Calculated properties

A Zn atom (bonded to 4 O at 1.87 to 2.06 Å) in InGaZnO4 (amorphous, low density, 5.53 g/cm³) (defect-free, melt-quenched sample 1) was studied in r2SCAN meta-GGA (remark: such values missed their lab check; a learned potential made the glass), where its ⁶⁷Zn quadrupole coupling constant (C_Q) equals 22.5 MHz and its EFG asymmetry parameter η equals 0.72.